| compound | symmetry | theory | bulk modulus [GPa] |
|---|---|---|---|
| hexagonal ThAl₃ | P6₃/mmc, #194 | r²SCAN | 89 |
| hexagonal Zn₂Ge₃O₈ | P6₃mc, #186 | r²SCAN+U | 175 |